## Ta4N5 (space group I4/m), Ca on Ta's site
optB86b-vdW on r2SCAN geometries results
remark: not checked against measurements
dissolution energy of Ca with elemental bulk Ca and Ta as reference states: 0.62 eV

## an extra Au atom in amorphous InGaZnO4, charge +3, Fermi level at mid-gap, mean over cells' lowest sites
r2SCAN+rVV10 on r2SCAN geometries results
remark: not checked against measurements; a learned potential made the glass
solution energy with bulk gold as the reference state: 1.28 eV
E_sol (ref. free Au atom): -2.54 eV

## Cu (space group No. 225), Br at a vacancy trap site, vacancy creation plus Br insertion from a Br2 gas reservoir, Br–Cu coordination number 12
r2SCAN+rVV10 on rescaled r2SCAN geometries results
remark: not checked against measurements
energy of solution ΔE_sol (ZPE not included): 2.12 eV
E_sol incl. r2SCAN ZPE: 2.13 eV

## HfB2 (space group No. 191), Sn-for-B substitution, rich limits from the elemental reference phases or the onset of spontaneous vacancy formation, neglecting secondary compound phases
PBEsol on r2SCAN geometries results
remark: not checked against measurements; may not be converged with the cell's size
Sn impurity formation energy in the Hf-rich limit, referenced to bulk Sn: 6.31 eV
Sn impurity formation energy in the B-rich limit, referenced to bulk Sn: 7.93 eV

## TiSi2 (space group No. 63), Os-for-Ti substitution
DFT (r2SCAN) results
remark: not checked against measurements
dissolution energy of Os with elemental bulk Os and Ti as reference states: 2.83 eV

## RuTi (space group No. 221), Cd-for-Ti substitution, rich limits from the elemental reference phases or the onset of spontaneous vacancy formation, neglecting secondary compound phases
RPBE on r2SCAN geometries results
remark: not checked against measurements; may not be converged with the cell's size
Cd impurity formation energy in the Ru-rich limit, referenced to bulk Cd: 0.53 eV
Cd impurity formation energy in the Ti-rich limit, referenced to bulk Cd: 2.01 eV

## Al (space group No. 225), Cd on a lattice site
PBEsol on r2SCAN geometries results
remark: not checked against measurements
E_sol(Cd) vs. bulk Cd: 0.51 eV

## TiC (space group No. 225), Be-for-Ti substitution
optB86b-vdW on r2SCAN geometries results
remark: not checked against measurements
dissolution energy of Be with elemental bulk Be and Ti as reference states: 5.21 eV

## amorphous Ga2O3, one triplet O2 molecule, at one cell's lowest site, centred 2.13 Å from the nearest atom of the undisturbed glass, closest contact O to O 2.50 Å
rev-vdW-DF2 on r2SCAN+rVV10 geometries results
remark: not checked against measurements; a learned potential made the glass; bonds of the glass change; the search can miss sites where the gas takes an electron or reacts
incorporation energy relative to the isolated gas species (negative if bound): 0.78 eV

## Nb2N (space group No. 162), Pd-for-N substitution, lowest-energy inequivalent site, rich limits bounded by the elemental phases or spontaneous vacancy formation, competing compounds not considered
PBEsol on r2SCAN geometries results
remark: not checked against measurements
Pd impurity formation energy in the Nb-rich limit, referenced to bulk Pd: 4.25 eV
Pd impurity formation energy in the N-rich limit, referenced to bulk Pd: 7.46 eV

## V atom dissolved interstitially in amorphous Ta36Si14N50, optimized from starting points in the largest free-volume pockets, avg. over sites
RPBE on r2SCAN geometries results
remark: not checked against measurements; a learned potential made the glass; the glass settled further at some sites; an estimate, as the glass settled further at some sites
solution energy with bulk vanadium as the reference state: -0.16 eV

## amorphous hydrogenated silicon-rich nitride (SiN:H) with 13 atomic percent hydrogen (simulation cell Si52N56H16), one HF molecule, lowest-energy site in one cell, centered 2.06 Å from the nearest atom of the pristine glass, shortest contact H–N 1.54 Å
r2SCAN+rVV10 results
remark: not checked against measurements; the glass is a bond-switching model; for the intact gas, which may also react with the glass
incorporation energy relative to the isolated gas species (negative if bound): -0.37 eV
zero-point energy (ZPE) contribution to the energy of solution: 0.06 eV

## TiAlN2 (space group I41/amd), Br trapped at a vacancy of Al, Br next to 6 N and 3 Ti and 1 Al, one Ti atom moved from its own site to a site of Al, including the vacancy's formation, Br taken from Br2 gas, removed Al referred to the pure element
r2SCAN+rVV10 on rescaled r2SCAN geometries results
remark: not checked against measurements
energy of solution ΔE_sol (ZPE not included): 8.70 eV
E_sol incl. r2SCAN ZPE: 8.74 eV

## TaN (space group No. 187), Hf-for-Ta substitution
PBEsol on r2SCAN geometries results
remark: not checked against measurements
dissolution energy of Hf with elemental bulk Hf and Ta as reference states: -0.31 eV

## NbAl3 (space group I4/mmm), Zn on Al's site, the lowest of the inequivalent sites, rich limits set by the pure elements or spontaneous vacancies, ignoring other compounds
RPBE on r2SCAN geometries results
remark: not checked against measurements
Zn impurity formation energy in the Nb-rich limit, referenced to bulk Zn: -0.20 eV
Zn impurity formation energy in the Al-rich limit, referenced to bulk Zn: 0.36 eV

## Ta (space group Im-3m), Br trapped at a vacancy, Br next to 11 Ta, including the vacancy's formation, Br taken from Br2 gas
RPBE on rescaled r2SCAN geometries results
remark: not checked against measurements
energy of solution ΔE_sol (ZPE not included): 2.39 eV
E_sol incl. r2SCAN ZPE: 2.39 eV

## V2N (space group P-31m), Au on V's site, rich limits set by the pure elements or spontaneous vacancies, ignoring other compounds
DFT (r2SCAN) results
remark: not checked against measurements
Au impurity formation energy in the V-rich limit, referenced to bulk Au: 4.50 eV
Au impurity formation energy in the N-rich limit, referenced to bulk Au: 2.85 eV

## Pd2Si (space group No. 189), Y-for-Si substitution, energetically preferred site among the inequivalent ones
optB86b-vdW on r2SCAN geometries results
remark: not checked against measurements
dissolution energy of Y with elemental bulk Y and Si as reference states: 0.17 eV

## PtAl2 (space group Fm-3m), Mn on Al's site, rich limits set by the pure elements or spontaneous vacancies, ignoring other compounds
optB86b-vdW on r2SCAN geometries results
remark: not checked against measurements
Mn impurity formation energy in the Pt-rich limit, referenced to bulk Mn: 0.13 eV
Mn impurity formation energy in the Al-rich limit, referenced to bulk Mn: 1.46 eV

## Ta2N (space group No. 162), vanadium-for-Ta substitution, rich limits from the elemental reference phases or the onset of spontaneous vacancy formation, neglecting secondary compound phases
RPBE on r2SCAN geometries results
remark: not checked against measurements
V impurity formation energy in the Ta-rich limit, referenced to bulk V: 0.17 eV
V impurity formation energy in the N-rich limit, referenced to bulk V: -1.00 eV

## Nb4N3 (space group I4/mmm), La on Nb's site, the lowest of the inequivalent sites, rich limits set by the pure elements or spontaneous vacancies, ignoring other compounds
RPBE on r2SCAN geometries results
remark: not checked against measurements
La impurity formation energy in the Nb-rich limit, referenced to bulk La: 1.59 eV
La impurity formation energy in the N-rich limit, referenced to bulk La: 0.22 eV

## TiSi (space group No. 62), Zr-for-Ti substitution, rich limits from the elemental reference phases or the onset of spontaneous vacancy formation, neglecting secondary compound phases
DFT (r2SCAN) results
remark: not checked against measurements
Zr impurity formation energy in the Ti-rich limit, referenced to bulk Zr: -0.03 eV
Zr impurity formation energy in the Si-rich limit, referenced to bulk Zr: -1.64 eV

## Bi dissolved interstitially in amorphous silicon nitride SiN:H with 20% H, charge state q = 0, lowest-energy site per supercell, averaged over supercells
DD-PBE0 on r2SCAN geometries results
remark: not checked against measurements; the glass is a bond-switching model
E_sol (ref. free Bi atom): -0.07 eV

## WN (space group Pm-3m), Fe on W's site, rich limits set by the pure elements or spontaneous vacancies, ignoring other compounds
optB86b-vdW on r2SCAN geometries results
remark: not checked against measurements
Fe impurity formation energy in the W-rich limit, referenced to bulk Fe: 1.70 eV
Fe impurity formation energy in the N-rich limit, referenced to bulk Fe: 0.61 eV

## Re atom dissolved interstitially in amorphous Ta2N, optimized from starting points in the largest free-volume pockets, avg. over sites
PBEsol on r2SCAN geometries results
remark: not checked against measurements; a learned potential made the glass
solution energy with bulk rhenium as the reference state: 0.52 eV

## non-crystalline As2Se3, one CO2 molecule, lowest-energy site in one cell, centered 2.37 Å from the nearest atom of the pristine glass, shortest contact O–As 2.97 Å
r2SCAN on r2SCAN+rVV10 geometries results
remark: not checked against measurements; a learned potential made the glass
incorporation energy relative to the isolated gas species (negative if bound): 0.27 eV

## Au (space group No. 225), Hf on a lattice site
RPBE on r2SCAN geometries results
remark: not checked against measurements
E_sol(Hf) vs. bulk Hf: -1.55 eV

## ZrC (space group Fm-3m), Zn on Zr's site
DFT (r2SCAN) results
remark: not checked against measurements
dissolution energy of Zn with elemental bulk Zn and Zr as reference states: 6.60 eV

## non-crystalline MgAl2O4, one N2 molecule, lowest-energy site in one cell, centered 2.28 Å from the nearest atom of the pristine glass, shortest contact N–Mg 2.10 Å
rev-vdW-DF2 on r2SCAN+rVV10 geometries results
remark: not checked against measurements; a learned potential made the glass; bonds of the glass change
incorporation energy relative to the isolated gas species (negative if bound): 0.78 eV

## Cs atom dissolved interstitially in amorphous Si2N2O, defect charge +1, EF at mid-gap, mean over cells (lowest-energy site in each)
HSE06 on r2SCAN geometries results
remark: not checked against measurements; a learned potential made the glass; the guest binds to a flaw of the glass in some cells; the glass settled further in some cells
E_sol (ref. free Cs atom): -1.36 eV

## Zr (space group No. 194), In on a lattice site
DFT (r2SCAN) results
remark: not checked against measurements
E_sol(In) vs. bulk In: -0.87 eV

## interstitial Ir atom in normal-density a-SiO2 generated by bond switching, defect charge -1, EF at mid-gap, mean over cells (lowest-energy site in each)
DFT (r2SCAN) results
remark: not checked against measurements; the glass is a bond-switching model
solution energy with bulk iridium as the reference state: 5.71 eV
E_sol (ref. free Ir atom): -1.40 eV